Al(C2H5)Cl adspecies on the Al termination of Al3Ta(110) was studied in rev-vdW-DF2, where its nearest surface Ta distance from adsorbate Al equals 2.69 Å, its shortest bond from adsorbate Al to surface Al equals 2.93 Å, its nearest surface Al distance from adsorbate Cl equals 2.41 Å, its d(Al–C) in the adsorbate equals 1.98 Å, its longest carbon-hydrogen bond length in the adsorbate equals 1.11 Å and its internal C-C bond length of the adsorbate equals 1.54 Å.